hexagonal Cr4AuGaC2 [P-6m2], (11-20) surface, thickness t = 7.1 Å by GGA-PBEsol => work function 4.3 eV
tetragonal Ta3B2 [P4/mbm], (101) surface, thickness t = 8.7 Å by HSE12s => density of states within about 0.2 eV of the Fermi level 0.364 states/eV per atom
monoclinic Ba2Cu2Cd2S5 [C2/m], (100) surface, thickness t = 6.6 Å by r2SCAN meta-GGA => ionization energy 3.4 eV
trigonal MgHgBeS3 [P3m1] by PBEsol+D3 (remark: doubtful: it includes the strain energy of another functional's geometry) => formation energy -0.8 eV per atom
Ca2Zn4Ga3Si [P-4m2], Ag substituting for Zn (site 3 of 3), 1 in 12 by r2SCAN meta-GGA => lattice constant a 4.151 Å, lattice constant c 10.84 Å, mean distance from the doped site to its 5 nearest neighbours 2.590 Å, change in volume per atom 0.753 %
tetragonal CoNiCu [P4/nmm], (100) surface, thickness t = 3.7 Å by DFT-LDA => work function 4.4 eV
monoclinic Ba2LaCu5S6 [C2/m], neutral Cu vacancy (next to 1 Cu and 4 S), 42-atom host supercell, chemical potentials taken from the elemental phases by PET-OMat-S (machine-learned potential) (remark: doubtful: a label or description may not fit the structure that was computed) => formation energy -0.1 eV
monoclinic HfPtS3Se [Pm], nanosheet, 2 monolayers by HSE03 (remark: doubtful) => ionization energy 6.5 eV
cubic Mn3Pt [Pm-3m], (111) surface, thickness t = 8.3 Å by mBEEF => magnetic moment 2.3 μB per atom
tetragonal K4H3F [I4/mmm], neutral H vacancy (site 2 of 2), 32-atom host supercell, chemical potentials taken from the elemental phases by PBEsol+D3(BJ) (remark: doubtful: it includes the strain energy of another functional's geometry) => formation energy 1.1 eV
NaMgCuF6 [P312], (11-20) surface, 7.7 Å film by HISS (remark: doubtful: the run may have ended in a false, metastable or unconverged electronic or spin state) => magnetic moment 0.1 μB per atom
Zr2MoGe6 [C222] by HSEsol => computed band gap 0.0 eV
rhombohedral LaYGa2O6 [R32] by SCAN+rVV10 => hole mass (harmonic mean over directions) 1.632 m_e
tetragonal ordered CuIn0.5Al0.5Te2 [I-4] by r2SCAN meta-GGA => electron effective mass 0.11 electron masses
triclinic thallium tin trichloride (TlSnCl3) [P-1], neutral interstitial Kr, 30-atom host supercell, chemical potentials taken from the elemental phases by PET-OMat-S (machine-learned potential) (remark: doubtful: it includes the strain energy of another functional's geometry) => formation energy 1.5 eV
monoclinic W3S4Te2 [Cm] by r²SCAN+D3(BJ) => mean spacing of the layers 6.605 Å
CaAl2Se4 [Cccm], neutral Al interstitial, 28-atom cell by r2SCAN meta-GGA => largest shift of a host atom 0.078 Å
AlB2-type scandium diboride, Na-on-Sc substitution, site fraction 1/8 by r2SCAN meta-GGA => substitution energy 4.0 eV
ScAg4 [I4/m], (110) surface, 4.6 Å film by HSE06 hybrid DFT (remark: doubtful) => density of states within about 0.2 eV of the Fermi level 0.410 states/eV per atom
rhombohedral Ga7Te10 [R32], neutral Ga vacancy (site 3 of 3), 34-atom cell, Ga-rich growth conditions by GGA-PBEsol => formation energy 1.6 eV
monoclinic BiSb2GaTe6 [Cm], nanosheet, 3 monolayers by PBEsol+D3(BJ) (remark: doubtful) => electron affinity 4.4 eV
trigonal ordered Cd0.25Hg0.5Zn0.25S [P3m1], Bi-on-Cd substitution, site fraction 1/4 by PET-MAD-S 1.6+D3(BJ) (machine-learned potential) => substitution energy 1.8 eV
monoclinic ordered Zr1.5Ti0.5MoN3 [C2/m] by HSE06 hybrid DFT => density of states within about 0.4 eV of the Fermi level 0.277 states/eV per atom
W2S3Se [P2/m] by GFN1-xTB (tight binding) (remark: doubtful: it relaxed to a cell whose proportions differ from the given one's by over 8%) => bulk modulus 61 GPa
rhombohedral Fe3Pt [R-3m] by r2SCAN meta-GGA => magnetic moment 2.3 μB per atom; vs measured: Fe3Pt (Cu3Au type, Pm-3m): saturation moment per atom 2.24 μB (0 K, ordered state)
monoclinic Rb2CdZn2S4 [C2/m], neutral Zn vacancy, 36-atom host supercell, chemical potentials taken from the elemental phases by vdW-DF (remark: doubtful: it includes the strain energy of another functional's geometry) => formation energy 3.0 eV
monoclinic CaAgF4 [C2/c], neutral native F interstitial, 24-atom supercell by GGA-PBEsol => net spin moment of the cell 1 μB, largest spin moment on one atom 0.524 μB
orthorhombic Al4TiGeO10 [Amm2] by PBEsol+DMFT => largest lasting moment of a d shell in the paramagnet 0.059 μB, largest instantaneous moment of a d shell 1.171 μB
monoclinic Pt4Cu [C2/m] by HISS (remark: doubtful: the average over energy may be far from the value at the Fermi level itself, and can even change the other way) => density of states within about 0.4 eV of the Fermi level 0.514 states/eV per atom
tetragonal HfFeGe [P4/nmm], (001) surface, thickness t = 6.2 Å by N12 => ionization energy 3.1 eV
tetragonal LaZn3Si [I4mm] by r2SCAN meta-GGA => volume 19 Å³ per atom
rhombohedral ordered In0.4Al0.6P0.8Sb0.2 [R3m], (11-20) surface, thickness t = 4.1 Å by GGA-PBEsol => computed band gap 1.8 eV